{"compound": "splitting of surface-bound (CH3)2NNH2 into surface-bound CH3N(CH2)NH2 and H on the rhodium (111) surface already carrying 1.9 ethylcyclopentadienyl ligands per square nanometer", "system": "surface cell area 1.57 nm²", "method": "optB88-vdW//rev-vdW-DF2", "remark": "the same calculation in rev-vdW-DF2 missed its lab check on clean surfaces' barriers; any barrier to entering the layer is left out", "saddle-point energy with respect to the gaseous reactant [eV]": -0.43}